Computed values

formula, space group, system, method, result
rock salt LiCl, -, -, "AMSET without the carriers' screening of phonons (r2SCAN's bands fitted to HSE06's, with spin-orbit coupling)", AMSET-calculated electron mobility μe at 900 K 4 cm²/Vs; AMSET power factor at 900 K and optimal electron doping 5.1 μW/(cm K²); Seebeck coefficient calculated with AMSET at 900 K and an electron concentration of 10¹⁹ cm⁻³ -353 μV K⁻¹; maximum n-type thermoelectric figure of merit at 900 K for an assumed κL 0.24; AMSET electron mobility along the second-best axis at 900 K 4 cm²/Vs; Fröhlich scattering rate for electrons in the pristine material at 900 K 907.5 per ps
ordered Sr0.5Ca0.5P, P-62m, -, "AMSET without the carriers' screening of phonons (r2SCAN's bands fitted to HSE06's, with spin-orbit coupling)", AMSET-calculated electron mobility μe at 900 K 11 cm²/Vs; AMSET power factor at 900 K and optimal electron doping 22.7 μW/(cm K²); Seebeck coefficient calculated with AMSET at 900 K and an electron concentration of 10¹⁹ cm⁻³ -477 μV K⁻¹; maximum n-type thermoelectric figure of merit at 900 K for an assumed κL 0.99; AMSET electron mobility along the second-best axis at 900 K 2 cm²/Vs; Fröhlich scattering rate for electrons in the pristine material at 900 K 251.5 per ps
TlIn5S6, P21/m, -, "AMSET without the carriers' screening of phonons (r2SCAN's bands fitted to HSE06's, with spin-orbit coupling)", AMSET-calculated electron mobility μe at 900 K 5 cm²/Vs; AMSET power factor at 900 K and optimal electron doping 3.9 μW/(cm K²); Seebeck coefficient calculated with AMSET at 900 K and an electron concentration of 10¹⁹ cm⁻³ -402 μV K⁻¹; maximum n-type thermoelectric figure of merit at 900 K for an assumed κL 0.27; AMSET electron mobility along the second-best axis at 900 K 4 cm²/Vs; Fröhlich scattering rate for electrons in the pristine material at 900 K 504.1 per ps
rhombohedral Lu6MoO12, R-3, "temperature: 900, bands: hse06, carriers: electrons, doping: 19", "AMSET without the carriers' screening of phonons (r2SCAN's bands fitted to HSE06's, with spin-orbit coupling)", "AMSET-calculated electron mobility μe at 900 K 0.0 cm²/Vs; AMSET electron mobility along the second-best axis at 900 K 0.0 cm²/Vs; fraction of electron scattering due to polar phonons in the pure crystal at 900 K 94 %; Fröhlich scattering rate for electrons in the pristine material at 900 K 1446.8 per ps; electron drift mobility μ computed using AMSET at a carrier density of 10¹⁹ cm⁻³ and 900 K 0.0 cm²/Vs; electron conductivity σn at 900 K (10¹⁹ electrons/cm³, AMSET) 0.00 S/cm"